{"compound": "the gas-phase ion-pair formation e⁻ + SiF2(NMe2) → SiF2⁻ + NMe2⁺ (rearranged) + e⁻", "method": "ωB97M-V//ωB97X-D3(BJ)", "remark": "not checked against measurements", "thermochemical threshold energy at 0 K [eV]": 7.41}
{"compound": "bulk Si (Fd-3m) containing Mn_Si defects at a site fraction of 0.781% (3.9×10²⁰ cm⁻³)", "system": "periodic dopants in charge state q = 0, undoped lattice parameters from r2SCAN, w/o SOC", "method": "DFT-r2SCAN", "remark": "not checked against measurements; one dopant per cell can't show mixed charge states", "number of free carriers per dopant in the host's bands": 0.00}